## reaction Ru(PhEt)* → Ru(cyclo[C(CHCH3)CHCHCHCHCH])* + H* on Ru(0001), PhEt: ethylbenzene
harmonic transition-state theory on RPBE//rev-vdW-DF2 results
remark: an adsorbate's ring lies on the surface, and has nearly left its metal
log10(k_rev/s⁻¹) at 300 °C, per site at unit coverages: 7.1

## reaction Ir(C2H4)2(acac)* + H* → Ir(C2H4)2* + Hacac* on Ir(100), Hacac: acetylacetone (enol), acac: acetylacetonate
harmonic transition-state theory on r2SCAN+rVV10//rev-vdW-DF2 results
remark: the same calculation in rev-vdW-DF2 missed its lab check on barriers; a bond is so stretched that an adsorbate may be little more than its pieces; the saddle is only one stage's, and another may be higher; DFT didn't follow the whole path; an earlier saddle may be higher
log10(k_rev/s⁻¹) at 300 °C, per site at unit coverages: -4.8

## the reaction HCOOH* → COOH* + H* on Rh(211) precovered with 5.6 Cl per nm², 1.07 nm² cell
harmonic transition-state theory on RPBE//rev-vdW-DF2 results
remark: the layer rearranges into a higher form than its reference, and a lower one may exist; the barrier may be too high, as the path starts above the reactants' lowest state
log10(k_rev/s⁻¹) at 300 °C, per site at unit coverages: 7.4

## the reaction SiCl3* → SiCl2* + Cl* on Mo/Si-terminated tetragonal MoSi2(110)
harmonic transition-state theory on rev-vdW-DF2 results
remark: this method missed its lab check on barriers
log10(k_rev/s⁻¹) at 300 °C, per site at unit coverages: 10.6

## reaction Al(CH3CH(CH2)CH3)2(iPr-amd)* → Al(CH3CH(CH2)CH3)2* + iPr-amd* on Al/Cu-terminated η2-CuAl(001) (axes b < c < a), iPr-amd: N,N'-diisopropylacetamidinate
harmonic transition-state theory on RPBE//rev-vdW-DF2 results
remark: no saddle, as the path falls straight to the products
log10(k_rev/s⁻¹) at 300 °C, per site at unit coverages: 1.2
log10 γ at 300 °C, γ = reaction probability per gas-surface collision: -20.9

## reaction MoH2Cp2* + O* → MoH2(Cp)* + cyclo[CH(O)CHCHCHCH]* on Mo(111)
harmonic transition-state theory on optB88-vdW//rev-vdW-DF2 results
remark: the same calculation in rev-vdW-DF2 missed its lab check on barriers; the barrier may be far too high, as the path may not begin at the reactant's lowest pose; DFT didn't follow the whole path
log10(k_rev/s⁻¹) at 300 °C, per site at unit coverages: 2.9

## the reaction SiH4* → SiH3* + H* on Ru/Si-terminated CsCl-type RuSi(110) precovered with 16.5 Ru per nm², 0.97 nm² cell
harmonic transition-state theory on r2SCAN+rVV10//rev-vdW-DF2 results
remark: the same calculation in rev-vdW-DF2 missed its lab check on clean surfaces' barriers; the program warned about an electronic state; may include the slab's own magnetism; no saddle, as the path falls straight to the products; may be too fast, as any rise to the separated fragments isn't counted; a reactant or product has no intact minimum; further bonds break past the saddle
log10(k_rev/s⁻¹) at 300 °C, per site at unit coverages: 10.7

## surface reaction SiF4(a) → SiF3(a) + F(a) on the Si termination of tetragonal WSi2(112) in the presence of 9.6 preadsorbed F atoms per nm², 1.24 nm² cell
harmonic transition-state theory on RPBE//rev-vdW-DF2 results
remark: the surface itself rearranges; the layer rearranges into a higher form than its reference, and a lower one may exist; an adsorbed state may be short-lived; may include a further rebuilding of the surface
log10(k_rev/s⁻¹) at 300 °C, per site at unit coverages: -0.2

## Si2H6* → SiH3SiH2* + H* step on Ni-terminated δ-Ni2Si(100), indexed with b < a < c, at an Cl precoverage of 5.7 nm⁻², 1.05 nm² cell
harmonic transition-state theory on RPBE//rev-vdW-DF2 results
remark: the layer rearranges into a higher form than its reference, and a lower one may exist; an adsorbate has partly split; the barrier may be too high, as the path starts above the reactants' lowest state; the saddle has no imaginary mode on a rigid slab
log10(k_rev/s⁻¹) at 300 °C, per site at unit coverages: 6.2

## SiH2Cl2* → SiH2Cl* + Cl* on Si-terminated PtSi(011) (b < a < c) with 15.8 Si nm⁻² preadsorbed, 1.58 nm² cell
harmonic transition-state theory on r2SCAN+rVV10//rev-vdW-DF2 results
remark: the same calculation in rev-vdW-DF2 missed its lab check on clean surfaces' barriers; the surface itself rearranges; the layer rearranges into a lower form than its reference; the search may have missed a lower arrangement of the layer
log10(k_rev/s⁻¹) at 300 °C, per site at unit coverages: -2.7

## ring ligand detachment from adsorbed Ru(cyclo[CH2CHCHCHCHCH]) to form Ru* and cyclo[CH2CHCHCHCHCH]* on the mixed Al–Ru termination of RuAl(110)
harmonic transition-state theory on rev-vdW-DF2 results
remark: this method missed its lab check on barriers; DFT didn't follow the whole path; further bonds break past the saddle
log10(k_rev/s⁻¹) at 300 °C, per site at unit coverages: 6.2

## SiHCl3(ads) → SiHCl2(ads) + Cl(ads) on CoSi2(111) (Si termination, Si precoverage 16.1 nm⁻²), 1.12 nm² cell
harmonic transition-state theory on RPBE//rev-vdW-DF2 results
log10(k_rev/s⁻¹) at 300 °C, per site at unit coverages: -2.0
log10 γ at 300 °C, γ = reaction probability per gas-surface collision: -14.9

## the reaction Si2H6* → SiH3SiH2* + H* on Si-terminated IrSi(011) (axes b < a < c) precovered with 8.9 Cl per nm², 1.57 nm² cell
harmonic transition-state theory on RPBE//rev-vdW-DF2 results
log10(k_rev/s⁻¹) at 300 °C, per site at unit coverages: -7.5
log10 of the reactive sticking coefficient at 300 °C, neglecting site blocking by the layer: -22.9

## surface reaction RhCl(CO)* → RhCl* + CO* on the (011) face of MnP-type RhSi (lattice axes ordered b < a < c) with Si termination and 15.2 preadsorbed Si per nm², 1.58 nm² cell
harmonic transition-state theory on RPBE//rev-vdW-DF2 results
remark: the surface itself rearranges; the barrier may be too high, as the path starts above the reactants' lowest state
log10(k_rev/s⁻¹) at 300 °C, per site at unit coverages: 11.1

## CH2C(CH)NH(ads) → CH2C(CH)N(ads) + H(ads) on Al/Cu-terminated θ-CuAl2(101)
harmonic transition-state theory on rev-vdW-DF2 results
remark: this method missed its lab check on barriers
log10(k_rev/s⁻¹) at 300 °C, per site at unit coverages: 0.3

## Mo(NH2)(CO)4* → Mo(NH2)(CO)3* + CO* on the Mo/N-terminated β-Mo2N(001) surface
harmonic transition-state theory on RPBE//rev-vdW-DF2 results
remark: the barrier may be far too high, as the path may not begin at the reactant's lowest pose
log10(k_rev/s⁻¹) at 300 °C, per site at unit coverages: 12.7